Compound & Symmetry & Functional & min. optical phonon freq. at Γ (imag. as negative) [cm⁻¹] \\
\hline
tetragonal neptunium & P4/nmm & r²SCAN & 87.98 \\